Co2LaRu (space group #160); PBEsol+DMFT; largest paramagnetic-state d-shell local moment at long times 0.842 Bohr magnetons; largest instantaneous d-shell magnetic moment 1.650 Bohr magnetons; m*/m_band 2.306
CrSnTe8V3 (space group #160), neutral Te monovacancy (next to 1 Sn and 3 V), 26-atom cell; DFT-PBEsol (remark: doubtful: this method may have relaxed the cell to another structure than the given one); DOS near E_F (about ±0.4 eV) 0.498 states/eV per atom; spin polarization near the Fermi level 28.67 %; total spin magnetic moment of the cell 10.91 Bohr magnetons